Formula; Space group; System; Method; Remark; Result
LaNi2P2; I4/mmm; -2% uniaxial strain along [110]; PET-MAD-S 1.6 (machine-learned potential); doubtful: it relaxed to a cell whose proportions differ from the given one's by over 8%; "ΔE vs. the undeformed cell 2.942 meV/atom; tension-positive uniaxial stress -2.903 GPa"
TiHfCN; P4/mmm, no. 123; biaxial ε∥ = +1%, (001) plane; PBE; -; "a-axis lattice constant 3.169 angstrom; c 4.484 angstrom; calculated density 9.306 g/cm^3; mean nearest-neighbor separation 2.241 angstrom; shortest Ti nearest-neighbour distance 2.241 angstrom; maximum distance from Ti to its first-shell neighbors 2.242 angstrom"